DFT results

the FeGe–ZnO(000-1) interface was studied in r2SCAN with HSE06 band edges (remark: this method failed its lab check), where its electron injection barrier equals -0.50 eV and its hole injection barrier equals 3.00 eV. Within r2SCAN with HSE06 band edges, the Nb3Au2–AlN(10-10) interface (remark: this method failed its lab check) is found to have an electron injection barrier of 2.56 eV and a hole injection barrier of 3.04 eV. a Hf(0001)/Si(100) stack was studied in r2SCAN+rVV10 with HSE06 band edges (remark: this method failed a lab check: a barrier's change between two metals on one substrate), where its electron injection barrier equals 0.54 eV and its hole injection barrier equals 0.57 eV. Experiment gives Hf on Si a Schottky barrier for electrons of 0.58 eV (300 K) and a Schottky barrier for holes of 0.63 eV (p-type). the MoRh3–GaAs(100) interface was studied in r2SCAN with HSE06 band edges (remark: this method failed its lab check), where its electron injection barrier equals 0.64 eV and its hole injection barrier equals 0.58 eV. Within r2SCAN+rVV10 with HSE06 band edges, a VIr3(110)/tetragonal PbTiO3(100) stack (remark: this method failed a lab check: a barrier's change between two metals on one substrate) is found to have an electron injection barrier of 0.92 eV and a hole injection barrier of 1.93 eV. Within r2SCAN with hybrid band edges, amorphous Lu0.7Y0.3O1.29N0.14 on GaN (remark: a learned potential made the glass; this method failed a lab check: barrier for electrons) is found to have a band offset CBM(Lu0.7Y0.3O1.29N0.14) − CBM(GaN) of 1.135 eV. S on the shared Ge/Si sublattice at the interface of NiSi0.5Ge0.5(10-1) with Si0.5Ge0.5(111) (areal density 1.88 × 10¹⁴ cm⁻²) was studied in r²SCAN (remark: another sort of site lies lower; an idealized interface; this method failed its lab check), where its barrier height for electrons (ΦB,n) equals 0.24 eV and its ΦBp equals 0.36 eV. Within r2SCAN with HSE06 band edges, ScP on 6H-SiC(0001) (remark: this method failed its lab check) is found to have an electron injection barrier of 1.18 eV and a hole injection barrier of 1.73 eV.